{"compound": "monoclinic hafnium dioxide", "system": "aluminum substituting for hafnium complexed with silicon substituting for hafnium", "method": "DFT-HSE06", "remark": "the host may rearrange around Al_Hf–Si_Hf(+2); the host may rearrange around Al_Hf(+1)", "complex binding energy (positive = bound) for Fermi level at the host's own trapped hole's level [eV]": 0.71}